Computed values

Within a learned potential, harmonic, on a structure that the potential relaxed and DFT didn't, CoAgAs [P21/c] is found to have a lowest zone-center optical phonon frequency (MLIP, imaginary shown as negative) of 15 cm-1, a ML-potential frequency of the top Gamma-point phonon excluding the LO shift of 332 cm-1, a minimum phonon frequency over cell-doubling q-points with a machine-learned interatomic potential (negative values denote imaginary frequencies) of 8 cm-1, a most negative phonon frequency (MLIP, 0 if no imaginary modes) of 0 cm-1, a MLIP maximum phonon frequency of 332 cm-1 and a MLIP-predicted mean phonon wavenumber of 171 cm-1.
Within r2SCAN meta-GGA, ZnZrN [Pbcm] is found to have an enthalpy of formation of -1.25 eV atom⁻¹.
Rb<sub>2</sub>HfTeO<sub>6</sub>(100) surface [Fm-3m] was studied in r²SCAN+rVV10, where its E<sub>surf</sub> equals 1.17 J/m2.
Sc<sub>4</sub>Se<sub>5</sub> [I4/mmm] was studied in r²SCAN+rVV10, where its enthalpy of formation equals -1.82 eV atom⁻¹.
Within r2SCAN meta-GGA, In<sub>7</sub>Ge<sub>3</sub> [I4/mmm] is found to have a calculated density of 6.67 g/cm3, an energy above the lowest-energy combination of other phases of 148 meV per atom, a crystal binding energy relative to isolated atoms of 2.70 eV atom⁻¹ and a DOS at the Fermi level of 0.40 per eV per atom.
PbMnO<sub>3</sub> [R-3c] was studied in r²SCAN+U+rVV10, where its total magnetic moment per atom equals 0.60 μB per atom.
TiCO<sub>3</sub> [P2<sub>1</sub>] was studied in r²SCAN+U+rVV10, where its V/N equals 11.5 Å^3/atom.
Mn7SnO12 [Pa-3] was studied in r²SCAN+U, where its enthalpy of formation equals -2.00 eV atom⁻¹.